formula; space group; functional; result; experiment
FeB-type BMn; Pnma, No. 62; DFT-PBEsol; "minority-spin electron-phonon coupling constant λ 0.30; transport EPC parameter in the minority spin channel 0.31"; -
Al5NbRu6; Immm, No. 71; DFT-r2SCAN; "λe-ph 0.29; relative contribution of the three lowest phonon branches to λ 16 %; SC transition temperature (Tc) 0.00 K; anisotropic Tc 0.00 K; electronic specific heat coefficient γ including electron-phonon enhancement 24 mJ/(K² mol of formula units); spin-summed density of states at the Fermi energy 0.65 per eV per atom"; -
PdSrZn; Pnma, No. 62; DFT-r2SCAN; "λe-ph 0.26; relative contribution of the three lowest phonon branches to λ 19 %; SC transition temperature (Tc) 0.00 K; anisotropic Tc 0.00 K; electronic specific heat coefficient γ including electron-phonon enhancement 3.3 mJ/(K² mol of formula units); spin-summed density of states at the Fermi energy 0.37 per eV per atom"; -
AuCu3-type In3Y; -; DFT-r2SCAN; "λe-ph 0.51; relative contribution of the three lowest phonon branches to λ 30 %; SC transition temperature (Tc) 0.97 K; anisotropic Tc 0.97 K; superconducting transition temperature from the McMillan formula 1.1 K; Allen–Dynes Tc 1.1 K"; superconducting temperature 0.78 K (L1_2)
Cu4MgY; F-43m, No. 216; DFT-r2SCAN; "λe-ph 0.25; relative contribution of the three lowest phonon branches to λ 29 %; SC transition temperature (Tc) 0.00 K; anisotropic Tc 0.00 K; electronic specific heat coefficient γ including electron-phonon enhancement 6.9 mJ/(K² mol of formula units); spin-summed density of states at the Fermi energy 0.39 per eV per atom"; -
Pt2SiSr; P6222, No. 180; DFT-r2SCAN; "λe-ph 0.44; relative contribution of the three lowest phonon branches to λ 21 %; SC transition temperature (Tc) 0.39 K; anisotropic Tc 0.45 K; superconducting transition temperature from the McMillan formula 0.49 K; Allen–Dynes Tc 0.50 K"; -
Al5Ba5Pb; P-6m2, No. 187; DFT-r2SCAN; "λe-ph 0.31; relative contribution of the three lowest phonon branches to λ 17 %; SC transition temperature (Tc) 0.00 K; anisotropic Tc 0.00 K; electronic specific heat coefficient γ including electron-phonon enhancement 8.1 mJ/(K² mol of formula units); spin-summed density of states at the Fermi energy 0.24 per eV per atom"; -
Sc3Si5; P-62m, No. 189; DFT-r2SCAN; "λe-ph 0.51; relative contribution of the three lowest phonon branches to λ 30 %; SC transition temperature (Tc) 2.0 K; anisotropic Tc 2.4 K; superconducting transition temperature from the McMillan formula 2.3 K; Allen–Dynes Tc 2.3 K"; -
MgGa; I41/a; DFT-r2SCAN; "λe-ph 0.51; relative contribution of the three lowest phonon branches to λ 23 %; SC transition temperature (Tc) 1.0 K; anisotropic Tc 1.0 K; superconducting transition temperature from the McMillan formula 1.2 K; Allen–Dynes Tc 1.2 K"; -
Al3Ca2Cu; P63/mmc, No. 194; DFT-r2SCAN; "λe-ph 0.25; relative contribution of the three lowest phonon branches to λ 11 %; SC transition temperature (Tc) 0.00 K; anisotropic Tc 0.00 K; electronic specific heat coefficient γ including electron-phonon enhancement 5.9 mJ/(K² mol of formula units); spin-summed density of states at the Fermi energy 0.33 per eV per atom"; -
BaIn4Pd2Sr; Amm2, No. 38; DFT-r2SCAN; "λe-ph 0.34; relative contribution of the three lowest phonon branches to λ 32 %; SC transition temperature (Tc) 0.00 K; anisotropic Tc 0.00 K; electronic specific heat coefficient γ including electron-phonon enhancement 9.7 mJ/(K² mol of formula units); spin-summed density of states at the Fermi energy 0.38 per eV per atom"; -
In11Sr3; Immm, No. 71; DFT-r2SCAN; "λe-ph 0.58; relative contribution of the three lowest phonon branches to λ 21 %; SC transition temperature (Tc) 0.99 K; anisotropic Tc 1.0 K; superconducting transition temperature from the McMillan formula 1.2 K; Allen–Dynes Tc 1.2 K"; -